Computed values

ordered Sc0.2In0.8N (I-4m2, no. 119) was studied in HSE, where its E_form equals -0.3 eV per atom.
Zr4V2CN5 (P3m1) was studied in r²SCAN (remark: doubtful), where its ρ(300 K) equals 156 μΩ cm.
Within rVV10, Sn2W2S3Se5 (Pm) is found to have a bulk elastic modulus of 38 GPa.
CuMoFr2I6 (Fm-3m, no. 225) (at 0.5 GPa) was studied in GGA-PBEsol (remark: not the ground state), where its lowest zone-center optical phonon frequency (negative if imaginary) equals 16.36 cm-1.
Mo4InB2P (P-6m2) was studied in BEEF-vdW, where its average DOS within approximately ±0.2 eV of the Fermi level equals 0.498 states/eV per atom.
Cs2RbZn3H9 (R-3m) was studied in r²SCAN (remark: doubtful: the gap is so narrow that the bands may be crossed or inverted), where its computed minimum direct band gap equals 1.224 eV.
AgIn2BiS2 (I-4m2) was studied in MACE-MPA-0 (machine-learned potential), where its C44 equals 20.70 GPa, its Poisson's ratio (Voigt–Reuss–Hill average) equals 0.381, its vL (polycrystal) equals 3.297 km/s, its speed of sound (shear waves, polycrystal) equals 1.448 km/s and its θD from elastic constants equals 157.3 K.
Ge (P43212) (+1.5% biaxial strain in the (001) plane) was studied in HSE, where its perpendicular strain ε⊥ along the (001) normal equals -0.861 %.
Within HSE, AuCrSc2C (P4/mmm, no. 123) (at 4 GPa) (remark: doubtful: differences from other cells or methods may come from unequal k-meshes, smearings or other settings) is found to have a maximum spin magnetic moment on a single atom of 2.584 μB.
InGaAl2N4 (P-42m) was studied in DSH, where its computed minimum direct band gap equals 3.503 eV.
Experiment gives MgI2 (P-3m1) a density of 4.43 g/cm³ (observed density). MgI2 (I-42d, no. 122) was studied in GGA-PBEsol, where its density equals 3.779 g cm⁻³, its mean NN distance equals 2.738 angstrom, its length of lattice vector c equals 11.97 angstrom and its avg. NN distance at the I site (2 neighbors) equals 2.738 angstrom.
Within MACE-MPA-0 (machine-learned potential), Na2CdSnSe4 (I-4) is found to have a volume of 32 A^3/atom.
Pd7In (I4/mmm) (+3% uniaxial strain along [100]) was studied in GGA-PBEsol (remark: without LO-TO splitting), where its highest Γ-point phonon frequency equals 219 cm-1.
ZnAg4La (Cmmm, no. 65) was studied in LDA (VWN), where its average DOS within approximately ±0.2 eV of the Fermi level equals 0.613 states/eV per atom.
Within HSE, ordered PdGe0.4Si0.6 (P4/mmm, no. 123) (on the lattice of Ru5Ge2Si3) is found to have a computed bandgap energy of 0.0 eV.
Fe2Na2OSe2 (I4/mmm, no. 139) was studied in HSE (remark: doubtful), where its computed bandgap energy equals 1.7 eV.